Computed values

compound	symmetry	method	result
Ti₃Sn	Cmcm, #63	r²SCAN	mean Bader charge (Ti) 0.57 e; mean Bader charge (Sn) -1.71 e
Ba₂PtAu₃Ga₄	P4̄m2, #115	r²SCAN	mean Bader charge (Ba) 1.32 e; mean Bader charge (Pt) -1.01 e; mean Bader charge (Au) -1.03 e; mean Bader charge (Ga) 0.36 e